Calculated properties

YInN2 in P3m1
functional: AM05
calculated band gap E_g: 0.6 eV

Ba2AlTaO6 in Fm-3m
functional: DFT-LDA
calculated band gap E_g: 3.6 eV

Nb2V4N3 in C2
functional: HSE06 hybrid DFT
calculated band gap E_g: 0.0 eV

AlHf4N4 in I4/m
functional: r²SCAN+SOC
calculated band gap E_g: 0.0 eV

alpha-stannous sulfide in Pnma, -1% biaxial strain in the (100) plane
functional: HSEsol
calculated band gap E_g: 1.2 eV
observed: unstrained SnS (orthorhombic, Pnma): band gap 1.1 eV (approximate)

ScAl5N6 in P31m
functional: HSE06 hybrid DFT
calculated band gap E_g: 5.2 eV

SrIn2O4 in Pnma, +1.6% biaxial strain in the (001) plane
functional: PBE0
calculated band gap E_g: 4.0 eV
observed: unstrained SrIn2O4 (tunnel structure, Pnma): band gap 3.6 eV

Li5Pd in P-62m, on the lattice of Mg5Pd
functional: optB88-vdW
calculated band gap E_g: 0.0 eV

GaAl3PAs3 in R3m
functional: HSE06 hybrid DFT
calculated band gap E_g: 2.1 eV

MgPt3In2 in P-3m1
functional: HSE06 hybrid DFT
calculated band gap E_g: 0.0 eV

K4Li4SeSTe2 in I4mm
functional: BLYP+D3(BJ)
calculated band gap E_g: 2.9 eV

phosphorus(III) fluoride in Ama2
functional: HSE06+D3
calculated band gap E_g: 7.3 eV

B33 NiTi in Cmcm, -1.5% biaxial strain in the (001) plane, other dimensions held
functional: GGA-PBEsol
calculated band gap E_g: 0.0 eV
observed: unstrained NiTi (phase not stated): band gap 0 eV (metallic, no gap)

Pd5InP in P4/mmm
functional: GGA-PBEsol
calculated band gap E_g: 0.0 eV

Cs2RbTlPd2S4 in Cm
functional: HSE06 hybrid DFT
calculated band gap E_g: 2.2 eV

zinc-blende beryllium selenide in F-43m
functional: PBE0-1/3
calculated band gap E_g: 4.7 eV
observed: band gap 4.2 eV

CdLuNO in Pmma, on the lattice of MgLuNO
functional: r2SCAN meta-GGA
calculated band gap E_g: 0.9 eV

ScIn2Al in P4/mmm
functional: SCAN
calculated band gap E_g: 0.0 eV

CsKRb3F5 in Cm
functional: HSE06 hybrid DFT
calculated band gap E_g: 7.6 eV

LuSc3S3O4 in Amm2
functional: mTASK
calculated band gap E_g: 2.7 eV

KRbPdH2 in Cmcm
functional: DD-RSH-CAM
calculated band gap E_g: 2.3 eV

elemental silicon in Ia-3, at 3 GPa
functional: SCC-DFTB (tight binding)
calculated band gap E_g: 0.0 eV
observed: Si (BC8, Ia-3) at ambient pressure: band gap 0.03 eV (direct)

Al4Sb3As in Pm-3m
functional: OFR2
calculated band gap E_g: 0.0 eV

Ga5PAs3Sb in R3m, +1.5% uniaxial strain along [11-20]
functional: HSE06 hybrid DFT
calculated band gap E_g: 0.3 eV

Rb2ZnF6 in Fm-3m, on the lattice of Rb2HgF6
functional: HSE06 hybrid DFT
remark: doubtful: a missing or small moment may come from starting with too little spin, or none
calculated band gap E_g: 0.0 eV

Bi2Sb4O8S in P-1
functional: DD-r²SCANH+SOC
calculated band gap E_g: 3.4 eV

NaLiGa2Te4 in I-4
functional: HSE06 hybrid DFT
calculated band gap E_g: 2.4 eV

SrCaAg4S4 in C2/m
functional: DD-RSH-CAM
calculated band gap E_g: 2.2 eV

In3BP2As2 in Amm2
functional: DFT-LDA
calculated band gap E_g: 0.0 eV

MgCdZnTeO6 in R3
functional: HSE06 hybrid DFT
calculated band gap E_g: 3.6 eV

AgCd2Ga in R3m, on the lattice of AgZn2Ga
functional: r2SCAN meta-GGA
calculated band gap E_g: 0.0 eV

NaCdPSe4 in I-4
functional: GGA-PBEsol
calculated band gap E_g: 1.9 eV